Computed values

Compound; Symmetry; System; Functional; Remark; Result; lab value
Li4C3; C2/m; -; r2SCAN+rVV10; -; "modulus of rigidity (G) 43.4 GPa; modulus of elasticity 106 GPa"; -
TlScSe2; P63/mmc; temperature: 300, bands: hse06, carriers: electrons, doping: 19; strained cells' levels (r2SCAN, without spin-orbit coupling); -; deformation potential constant E1 for electrons 1.8 eV; -
Ta9Ir8AuGa2Ge7; Imm2; (301) surface; DFT (r2SCAN); may be polar; surface energy 2.2 J m⁻²; -
Si2TeS; Cc; -; hybrid DFT (HSE06); -; calculated Eg (direct) 1.06 eV; -
ScHf3Zr2CuTe2; Amm2; -; r2SCAN+rVV10; -; bulk modulus 118 GPa; -
trisilicon tetranitride; P-43m; -; DFT (r2SCAN); -; magnetization M 0.0 μ_B/atom; -
LiCu3H4; Pmn21; -; hybrid DFT (HSE06); -; calculated energy gap 2.2 eV; -
AgGe2Br5; C2/m; (201) surface; r2SCAN+rVV10; -; surface energy 0.2 J m⁻²; -
niobium(IV) sulfide; P63/mmc; -; r2SCAN+rVV10; -; "highest magnetic moment on any atom 0.37 Bohr magnetons; saturation magnetic polarisation Js 0.00 T; absolute value of the spin polarization at EF 0.00 %; ferromagnetic stabilization energy relative to the lowest competing magnetic order -11.6 meV per magnetic atom"; -
Y2NBr2; P-3m1; -; DFT (r2SCAN); -; "photon-energy span of the hyperbolic band 0.91 eV; metric chroma (C*) 14; perceptual lightness L* 44; a* (CIE 1976 L*a*b*) 11; color coordinate b* -10; minimum plasma energy over polarizations 0.49 eV"; -
cubic boron monoarsenide; F-43m; -; hybrid DFT (HSE06); -; "calculated Eg (direct) 4.12 eV; calculated Eg^SOC 1.75 eV; mass density 5.24 g/cc; formation energy with respect to competing phases 14 meV per atom"; smallest direct gap 4.12 eV (298 K, ellipsometry), band gap 1.82 eV (zincblende), density 5.22 g/cm³
TlBa2NbO6(311); Fm-3m; -; DFT (r2SCAN); -; surface energy 1.0 J m⁻²; -